formula & functional & remark & interface dipole [eV] \\
\hline
monoclinic ZnSiO$_{3}$ (100)/trigonal Mg$_{4}$Ta$_{2}$O$_{9}$ (0001) & r2SCAN+rVV10 & - & 1.18 \\
hexagonal AuSn (10$\bar{1}$1)/trigonal CuScS$_{2}$ (11$\bar{2}$0) & r2SCAN+rVV10 & - & -0.12 \\
bilayer with BiTeCl on top of SnS$_{2}$ & r2SCAN+rVV10 & - & -0.017 \\
cubic PdSb$_{2}$ (111)/cubic Mg$_{2}$Sn (111) & r2SCAN+rVV10 & - & 1.24 \\
cubic Cu$_{2}$O (110)/rhombohedral GeTe (11$\bar{2}$0) & r2SCAN+rVV10 & - & -0.05 \\
tetragonal NbP (001)/cubic InSb (100) & r2SCAN+rVV10 & - & 0.57 \\
cubic CoSi (110)/cubic C (110) & r2SCAN+rVV10 & - & -0.40 \\
cubic TaN (100)/orthorhombic Ba$_{3}$P$_{4}$ (100) & r2SCAN+rVV10 & - & 0.30 \\
TaN (11$\bar{2}$0) [P$\bar{6}$2m]/cubic SnTe (100) & r2SCAN+rVV10 & - & 0.62 \\
cubic Mg$_{2}$GeO$_{4}$ (111)/orthorhombic Li$_{2}$PdO$_{2}$ (011) & r2SCAN+rVV10 & - & -0.43 \\
bilayer with W$_{0.5}$Mo$_{0.5}$Te$_{2}$ on top of BiOI & r2SCAN+rVV10 & unreliable, as it has next to no gap & 0.027 \\
tetragonal Zr$_{3}$GeO$_{8}$ (101)/cubic ScPdSb (110) & r2SCAN+rVV10 & - & -0.85 \\